DFT results

Ca2MgCu4Ga3 (C222)
functional: PBEsol
density of states within about 0.4 eV of the Fermi energy: 0.464 states/eV per atom